crystal & symmetry & theory & CIELAB lightness L* & a* & yellowness (b*) & chroma (C*$_{ab}$) \\
\hline
Au3In2Ga & C2/c & r²SCAN & 93 & 0.00 & 1 & 1 \\